r2SCAN gives YCu6O8I in Fm-3m, No. 225 a density of 6.10 g/cm³, an energy above competing phases of -3 meV/atom, a cohesive energy of 4.44 eV/atom and a states at Fermi level of 0.21 per eV per atom.
r2SCAN gives Cu3TaSe3S in R3m, No. 160 a density of 5.98 g/cm³, an energy above competing phases of -1 meV/atom and a cohesive energy of 4.40 eV/atom.
r2SCAN gives Ba4Ag3In intermetallic in Pmm2, No. 25 a density of 5.45 g/cm³, an energy above competing phases of 28 meV/atom, a cohesive energy of 2.71 eV/atom and a states at Fermi level of 0.62 per eV per atom.
When W5Si3 (I4/mcm) is measured, the density is 14.4 g/cm³ (298 K). r2SCAN+rVV10 predicts that D8m W5Si3 has a density of 14.67 g/cm³, an energy above competing phases of 21 meV/atom, a cohesive energy of 7.22 eV/atom and a states at Fermi level of 0.46 per eV per atom.
In experiments on InAs (F-43m), the density is 5.667 g/cm³ (zincblende) and the cohesive energy is 549 kJ/mol, or 2.85 eV per atom (zinc blende). r2SCAN gives indium arsenide (InAs) a density of 5.53 g/cm³ and a cohesive energy of 3.02 eV/atom.
r2SCAN+rVV10 gives V4MoMn intermetallic in P4/mmm, No. 123 a density of 7.42 g/cm³, an energy above competing phases of 25 meV/atom, a cohesive energy of 4.97 eV/atom and a states at Fermi level of 0.87 per eV per atom.
r2SCAN gives CrPt5 in Cmmm a density of 18.98 g/cm³, an energy above competing phases of -5 meV/atom, a cohesive energy of 5.55 eV/atom and a states at Fermi level of 1.22 per eV per atom.
r2SCAN predicts that Pr3Ag4Sn4 intermetallic in Immm, No. 71 has a density of 8.14 g/cm³, an energy above competing phases of -38 meV/atom and a states at Fermi level of 0.20 per eV per atom.
When Ag2HgGeS4 (orthorhombic) is measured, the density is 5.629 g/cm³ (X-ray density). r2SCAN gives Ag2HgGeS4 in Pc, No. 7 a density of 5.53 g/cm³, an energy above competing phases of -9 meV/atom and a cohesive energy of 3.02 eV/atom.
r2SCAN+rVV10 predicts that C2O2N2Br2 in P21/c, No. 14 has a density of 2.78 g/cm³, an energy above competing phases of 413 meV/atom and a cohesive energy of 4.33 eV/atom.
r2SCAN+rVV10 gives Cd2SiS4 in I-4, No. 82 a density of 3.99 g/cm³, an energy above competing phases of 19 meV/atom and a cohesive energy of 3.60 eV/atom.
r2SCAN gives ZnRh2O4 in Fd-3m a density of 7.19 g/cm³, an energy above competing phases of -38 meV/atom and a cohesive energy of 4.51 eV/atom.
r2SCAN+rVV10 predicts that La4CoCu3 intermetallic in Pmm2, No. 25 has a density of 7.04 g/cm³, an energy above competing phases of 56 meV/atom, a cohesive energy of 4.36 eV/atom and a states at Fermi level of 0.77 per eV per atom.
r2SCAN predicts that ScNbNi6 intermetallic in P63/mmc, No. 194 has a density of 8.40 g/cm³, an energy above competing phases of -29 meV/atom, a cohesive energy of 5.17 eV/atom and a states at Fermi level of 0.24 per eV per atom.
r2SCAN predicts that Al2SiTe in Pna21, No. 33 has a density of 3.30 g/cm³, an energy above competing phases of 43 meV/atom and a cohesive energy of 3.72 eV/atom.
r2SCAN+rVV10 gives cadmium zinc sulfide (Cd2ZnS3) in Cmc21, No. 36 a density of 4.66 g/cm³, an energy above competing phases of 3 meV/atom and a cohesive energy of 3.11 eV/atom.